{"formula": "rearranged form of fluorinated hexagonal La2O3(0001), with F, after adsorbing 5.0 HF per nm²", "case": "removal of one surface atom as H2O(g), 1.20 nm² cell", "xc": "rev-vdW-DF2//r2SCAN+rVV10", "remark": "not checked against measurements; a rebuilt layer, which a real surface needn't reach; an upper bound", "energy of removal at the most favourable site found, using surface ligands where any are needed [eV]": 1.34}
{"formula": "clean (100) surface of cubic TaN after uptake of 7.8 H atoms/nm²", "case": "removal of one surface atom as NH3(g), cell area 0.77 nm²", "xc": "r2SCAN+rVV10", "remark": "not checked against measurements; a rebuilt layer, which a real surface needn't reach; an upper bound; r2SCAN+rVV10's magnetism here may be an artefact; the starting surface has a lower form", "energy of removal at the most favourable site found, using surface ligands where any are needed [eV]": 3.16}
{"formula": "β-Si3N4(10-10) with 6.8 HBr/nm² adsorbed on the bare surface", "case": "removal of one surface atom as NH3(g), cell area 1.32 nm²", "xc": "HSE06//r2SCAN+rVV10", "remark": "not checked against measurements; a rebuilt layer, which a real surface needn't reach; an upper bound", "energy of removal at the most favourable site found, using surface ligands where any are needed [eV]": 5.47}
{"formula": "tetragonal SrTiO3(001), SrO-ended, hydroxylated and restructured, bearing OH bridged between two Sr as well as lattice OH, with 5.0 OH nm⁻² replaced by F", "case": "removal of one surface atom as SrF2(g), cell area 1.21 nm²", "xc": "r2SCAN+rVV10", "remark": "not checked against measurements; an upper bound", "energy of removal at the most favourable site found, using surface ligands where any are needed [eV]": 4.31}
{"formula": "4H-SiC(000-1) with one H on each top C atom, after adsorbing 8.1 H per nm²", "case": "removal of one surface atom as SiH4(g), cell area 0.98 nm²", "xc": "r2SCAN+rVV10", "remark": "not checked against measurements; a rebuilt layer, which a real surface needn't reach; an upper bound; its electronic state is in doubt; not fully relaxed; on the hexagonally stacked one of this polytype's two terraces", "energy of removal at the most favourable site found, using surface ligands where any are needed [eV]": 4.06}
{"formula": "formerly bare GaN(10-10) after exchanging 3.0 N per nm² for Br at 3 Br per N", "case": "removal of one surface atom as GaBr3(g), cell area 0.99 nm²", "xc": "rev-vdW-DF2//r2SCAN+rVV10", "remark": "not checked against measurements; a rebuilt layer, which a real surface needn't reach; an upper bound", "energy of removal at the most favourable site found, using surface ligands where any are needed [eV]": 2.45}
{"formula": "ZrN (100) surface, bare before adsorption, with 9.5 × 10¹⁴ H atoms/cm² adsorbed", "case": "removal of one surface atom as NH3(g), cell area 0.84 nm²", "xc": "rev-vdW-DF2//r2SCAN+rVV10", "remark": "not checked against measurements; an upper bound", "energy of removal at the most favourable site found, using surface ligands where any are needed [eV]": 2.91}
{"formula": "AlN(10-10), with one F on each top Al and one H on each top N, after adsorbing 8.6 HF per nm²", "case": "removal of one surface atom as AlF3(g), 0.93 nm² cell", "xc": "rev-vdW-DF2//r2SCAN+rVV10", "remark": "not checked against measurements; a rebuilt layer, which a real surface needn't reach; an upper bound", "energy of removal at the most favourable site found, using surface ligands where any are needed [eV]": 2.70}
{"formula": "Si(110)-H surface with 9.6 nm⁻² of additional adsorbed H on top of one H per top Si atom", "case": "removal of one surface atom as SiH3(g), cell area 1.25 nm²", "xc": "RPBE//r2SCAN+rVV10", "remark": "not checked against measurements; a rebuilt layer, which a real surface needn't reach; an upper bound", "energy of removal at the most favourable site found, using surface ligands where any are needed [eV]": 2.28}
{"formula": "bare Ta(110) following chlorine adsorption, 3.3 × 10¹⁴ cm⁻² Cl added", "case": "removal of one surface atom as TaCl3(g), cell area 0.92 nm²", "xc": "r2SCAN+rVV10", "remark": "not checked against measurements; an upper bound", "energy of removal at the most favourable site found, using surface ligands where any are needed [eV]": 9.98}
{"formula": "fluorinated anatase TiO2(101), with 5.2 terminal F and 5.2 bridging F per nm², after adsorbing 1.7 HF per nm²", "case": "removal of one surface atom as TiF4(g), cell area 1.16 nm²", "xc": "RPBE//r2SCAN+rVV10", "remark": "not checked against measurements; a rebuilt layer, which a real surface needn't reach; an upper bound", "energy of removal at the most favourable site found, using surface ligands where any are needed [eV]": 0.18}
{"formula": "initially bare GaAs(110), after adsorbing 8.9 H per nm²", "case": "removal of one surface atom as GaH(g), 1.35 nm² cell", "xc": "RPBE//r2SCAN+rVV10", "remark": "not checked against measurements; an upper bound", "energy of removal at the most favourable site found, using surface ligands where any are needed [eV]": 3.19}
{"formula": "bare Mo(211) following nitrogen adsorption, 1.0 × 10¹⁴ cm⁻² N added", "case": "removal of one surface atom as Mo(g), cell area 0.97 nm²", "xc": "rev-vdW-DF2//r2SCAN+rVV10", "remark": "not checked against measurements; an upper bound; its electronic state is in doubt; r2SCAN+rVV10's magnetism here may be an artefact", "energy of removal at the most favourable site found, using surface ligands where any are needed [eV]": 7.93}
{"formula": "Ge(111), with one Cl on each top Ge atom, after adsorbing 6.4 Cl per nm²", "case": "removal of one surface atom as GeCl3(g), 1.25 nm² cell", "xc": "RPBE//r2SCAN+rVV10", "remark": "not checked against measurements; a rebuilt layer, which a real surface needn't reach; an upper bound", "energy of removal at the most favourable site found, using surface ligands where any are needed [eV]": 1.23}
{"formula": "InP (110) surface, bare before adsorption, with 5.4 × 10¹⁴ Br atoms/cm² adsorbed", "case": "removal of one surface atom as InBr(g), cell area 1.47 nm²", "xc": "RPBE//r2SCAN+rVV10", "remark": "not checked against measurements; a rebuilt layer, which a real surface needn't reach; an upper bound", "energy of removal at the most favourable site found, using surface ligands where any are needed [eV]": 1.19}
{"formula": "initially bare diamond(100), with symmetric dimers (2×1), after adsorbing 1.0 HF per nm²", "case": "removal of one surface atom as CF(g), 1.01 nm² cell", "xc": "rev-vdW-DF2//r2SCAN+rVV10", "remark": "not checked against measurements; an upper bound; its electronic state is in doubt; r2SCAN+rVV10's magnetism here may be an artefact", "energy of removal at the most favourable site found, using surface ligands where any are needed [eV]": 8.59}